First-principles data

Nb<sub>2</sub>FeSr<sub>3</sub>O<sub>9</sub> [P-3m1] by MACE-MPA-0 (machine-learned potential) (remark: without LO-TO splitting) => highest optical phonon frequency at Γ 751 1/cm
Ti<sub>2</sub>Ge<sub>3</sub>C<sub>5</sub> [P3m1] by GGA-PBEsol => static dielectric constant ε<sub>0</sub> 18.4
CuAuSr<sub>2</sub> [R3m] by r2SCAN meta-GGA (remark: doubtful) => Fermi-surface average of v<sub>F</sub> 4.837 10⁵ m/s, intraband plasma frequency ω<sub>p</sub> (E ∥ c) 3.882 eV, ρλ along the c-axis 20.93 10⁻¹⁶ Ω m²
LaGd2In [P4/mmm] by MACE-MPA-0 (machine-learned potential) (remark: not the ground state) => c<sub>44</sub> 37.66 GPa, Poisson's ratio ν<sub>H</sub> in the Hill approximation 0.268, polycrystalline longitudinal sound velocity 3.236 km/s, S-wave velocity of the polycrystalline material 1.823 km/s, Debye temperature Θ<sub>D</sub> from the average sound velocity 192.3 K
MoPtNi2 [I-4m2] by BEEF-vdW => mean atomic volume 13.3 A^3/atom
Sr2NiCuSb2 [P-6m2], +2.4% biaxial strain in the (0001) plane, other dimensions held by r2SCAN meta-GGA (remark: without LO-TO splitting) => highest optical phonon frequency at Γ 176 1/cm
RhIr<sub>3</sub>Sr<sub>2</sub> [R-3m] by r2SCAN meta-GGA => mean atomic volume 19.0 A^3/atom
10H-SiC [P3m1], [0001] axis strained uniaxially by +1% by HSE06+BSE => index of refraction at 589 nm (excitons included) 2.645 [measured: unstrained SiC (moissanite): refractive index = 2.65 (single crystal, synthetic gemstone)]